DFT results

crystal, space group, case, method, remark, specific surface energy [J/m2]
rhombohedral Cr2Si9C9P4(10-11) surface, #160, no spin, r²SCAN, may be polar, 2.97
Ti2Fe3Zn, P-3m1, (01-11) surface, r²SCAN, -, 2.06
monoclinic Ca2GaAl3O8 (calcium gallium aluminum oxide), #6, (010) surface plane, r²SCAN, -, 1.07
orthorhombic La2W2O9 (lanthanum tungsten oxide), #60, (011) surface plane, r²SCAN, -, 1.09